HSE06 on r2SCAN geometries gives an O atom (bonded to 2 Ga and 1 Zn; 2.65 Å from the defect) at an O vacancy (charge +2; the missing O was bonded to 1 In and 2 Ga; nearest metals Ga at 1.9 Å, In at 2.0 Å, Ga at 2.2 Å, In at 2.9 Å and Ga at 3.6 Å) in amorphous 2:3:1 indium-gallium-zinc oxide (remark: such values missed their lab check; a learned potential made the glass; includes a lasting rearrangement of the glass) a quadrupole coupling C_Q of ¹⁷O of 5.69 MHz. CCSD(T)//ωB97X-D3(BJ) gives the protolytic elimination of HCl from MoOCl2F2 + HF to form MoOClF3 in the gas phase (remark: the same calculation in ωB97M-V missed its lab check on transition metals' reaction enthalpies) a reaction enthalpy at 298 K of -10.8 kJ/mol. detailed balance with unit sticking on r2SCAN+rVV10//rev-vdW-DF2 gives CH3CHNCH3 adsorbed on Al-terminated Ni2Al3(10-11) (remark: the same calculation in rev-vdW-DF2 missed its lab check on binding energies) a log10 of the desorption rate constant in s⁻¹ (200 °C) of -6.9, a log10 of the desorption rate constant in s⁻¹ (300 °C) of -2.5 and a log10 of the desorption rate constant in s⁻¹ (400 °C) of 0.5. r2SCAN molecular dynamics predicts that the recoil ejection of HfF from the surface of (001) face of monoclinic HfO2, reconstructed while bare and then modified by replacing O with 2 F at 11.4 per nm² (kick along the outward normal to the group HfF as a whole with ligands that it shared with its neighbours, which has 3 Hf-O, 3 Hf-F and 1 F-Hf bonds to the surface and whose Hf lies 1.41 Å below the highest atom, 1.06 nm² cell at 0 K, one trajectory after a recoil of 22.13 eV) (remark: may be off, as the trajectory didn't conserve energy well) has a gain in potential energy (at 313.66 fs) of 15.35 eV and a gain in potential energy (at 351 fs) of 15.62 eV. r2SCAN+rVV10 predicts that the reaction Si-O + NH3 → Si-NH2 + H-O of one molecule with one Si-O bond in densified non-crystalline SiO2 (at one 1.62 Å bond picked as typical, with the attacked Si bonded to 4 O, and the leaving O to 2 Si at an angle of 125° to the bond, at the transition state) (remark: the glass is a bond-switching model; a higher saddle may lie on the way) has an imaginary wavenumber with the rest of the glass held still of 769 cm-1, a distance from the attacked Si to the leaving O of 2.45 Å, a distance from the attacked Si to the molecule's N of 1.79 Å, a distance from the molecule's N to the transferred H of 1.26 Å and a distance from the leaving O to the transferred H of 1.22 Å. r2SCAN+rVV10 gives trimethylindium adsorbed on clean IrO2(110) (coverage 0.83 per nm², reacted: split into InCH3 (on Ir and O), CH3 (on O) and CH3 (on Ir), 2 In-C bonds opened) (remark: distant slab atoms move, so it may depend on the cell's size; the thin slab distorts) a shortest bond from adsorbate In to surface Ir of 2.60 Å, a shortest bond from adsorbate In to surface O of 2.21 Å, a shortest bond from adsorbate C to surface Ir of 2.05 Å and a shortest bond from adsorbate C to surface O of 1.41 Å. PBE0-D3(BJ)/SMD//B3LYP-D4 predicts that the aqueous reaction of HF2⁻ and NH4⁺ with Si(NHSiH3)2(NH2)-NH2 (a model cluster for Si3N4) that breaks the Si–N bond (3 further explicit waters, etchant at 1 mol/L, its parts already together, associative path) (remark: this method missed its lab check; the change with temperature is unreliable; ωB97M-V's Si-N barriers are far below those from measured etch rates) has a log10 of the Eyring rate per bond in s⁻¹ (80 °C, 1 mol/L of preassociated etchant) of 7.3. harmonic transition-state theory on r2SCAN+rVV10//rev-vdW-DF2 gives RuCl2(CO)3* dissociation to RuCl(CO)3* + Cl* on the (100) face of Al-terminated RuAl carrying 5.6 CH3 per nm² (1.07 nm² cell) (remark: the same calculation in rev-vdW-DF2 missed its lab check on clean surfaces' barriers; the layer rearranges into a higher form than its reference, and a lower one may exist; any barrier to entering the layer is left out; may be too fast, as any rise to the separated fragments isn't counted) a log10 of the reaction probability per collision from the gas (300 °C, if the layer doesn't block it) of 0.0. DFT-r2SCAN gives a substitutional silicon defect (Si_C) near the SiO2-on-SiC interface (4H polytype, (1-100) plane) (5.6 Å into the 4H-SiC from interface 1, at a site bonded to 4 Si, Fermi level at the VBM of 4H-SiC, against Si and graphite) (remark: one site in one model; not checked against measurements) a formation energy (charge +2) of 4.62 eV, a formation energy (charge +1) of 4.49 eV and a formation energy (charge 0) of 4.66 eV. r2SCAN + one-dimensional multiphonon theory with HSE06 coupling gives a Pt atom occupying a Zr lattice site in monoclinic zirconium oxide (net spin 1 μB at charge -3 and 0 μB at charge -4, in a metastable form at charge -4) (remark: one charge is never the lowest (negative U); it has rearranged away from the named sites; the repulsion is overstated; such values missed their lab check badly, and real capture can be far faster) a direct multiphonon capture cross-section at 300 K (electron capture at charge -3) of 1.5e-23 cm². DFT-r2SCAN gives a Ga atom (with a share of the trapped electrons; neighbours O at 1.85, 1.86 and 1.93 Å; nearest metal Ga at 2.47 Å; 4.62 Å from the defect) at interstitial H (charge -1; as a hydroxyl; nearest metals Ga at 2.5 Å, Ga at 2.7 Å, Ga at 3.1 Å, Ga at 3.3 Å and Ga at 3.3 Å) in amorphous Ga-Zn oxide (Ga:Zn = 2:1) (remark: such values missed their lab check; a learned potential made the glass; metals trap two of the electrons; includes a lasting rearrangement of the glass) a quadrupole coupling C_Q of ⁷¹Ga of 16.7 MHz and a field-gradient asymmetry η of 0.44. r2SCAN-D4/SMD//B3LYP-D4 gives the aqueous cleavage of the Si-O bond of SiF-O at a corner of the prism Si6O9, on the edge between its two triangles, whose other corners bear H (a cluster model of SiO2) by HF with H3O⁺ (3 further explicit waters, etchant at 1 mol/L, its parts already together, associative path) (remark: this method missed its lab check) a Gibbs energy barrier at 25 °C (largest rise from the reactants or any minimum reached first) of 66.3 kJ/mol and a log10 of the Eyring rate per bond in s⁻¹ (25 °C, 1 mol/L of preassociated etchant) of 1.2.